Calculated properties

Calculations on NH2 adsorbed on Ir(111) with a precoverage of 3.9 NH nm⁻² (surface cell area 1.03 nm²) with rev-vdW-DF2 (remark: the layer has a lower arrangement that the search missed; the search may have missed a lower arrangement of the layer) yield a d(N_ads–Ir_surf), shortest of 2.09 Å and a N-H bond length of the adsorbed species of 1.02 Å.